DFT results

r²SCAN predicts that the (001) surface of Y2Pd2Cu3 (space group C2/m) (11.8 Å film) has a mean distance to the nearest neighbour of 2.611 Å, a distance between the film's outermost nuclei of 10.81 Å and a shortest distance between two atoms of 2.411 Å.
PBEsol gives FeYF₆(100) (space group C2/m) (10.5 Å film) a mean distance to the nearest neighbour of 1.939 Å, a distance between the film's outermost nuclei of 11.79 Å and a shortest distance between two atoms of 1.816 Å.